Calculated properties

We ran DFT-HSE06 on SnSiO4 [#65] and found that its calculated band gap is 4.00 eV.